DFT results

amorphous HfO2 with 6.7 OH/nm², reaction [C4H9S]* + ZrCp(NMe2)3 → NMe2* + [C4H9S]Zr(C5H5)(NMe2)2 (ZrCp(NMe2)3 = (cyclopentadienyl)tris(dimethylamido)zirconium) at a full inhibitor layer of butanethiol (bound by BuSH + OH* → C4H9S* + H2O; 3.3 per nm²), less one molecule per cell,, 1.19 nm² periodic slab model by ωB97M-V//r2SCAN+rVV10 (remark: not checked against measurements; in the adsorbed product the ligand only bridges to the surface; one patch of a glass that a learned potential made) → reaction energy from the separated reactants to the adsorbed products -0.76 eV